At the optB88-vdW//r²SCAN+rVV10 level, the reaction Hf(OiPr)4 → Hf(OiPr)3* + OiPr* (Hf(OiPr)4 = tetraisopropoxohafnium) on amorphous WO3 with 4.1 OH per nm² (a model of tungsten's native oxide) (1.46 nm² cell) (remark: not checked against measurements; one patch of a glass that a learned potential made) shows a reaction energy from the separated reactants to the adsorbed products of -1.92 eV. At the TASK level, interstitial hydrogen near the interface between GeO2 and Ge(001) (within amorphous GeO2, 3.7 Å off interface 1, attached to 1 O in charge state q = +1, to 1 O in charge state q = -1) (remark: one site in one model; shallow levels aren't counted; the H stays a proton, with its electrons on the stack's own atoms) shows a q(EF = E_VBM), Ge of 1 e and a q at EF = E_CBM of Ge of -1 e.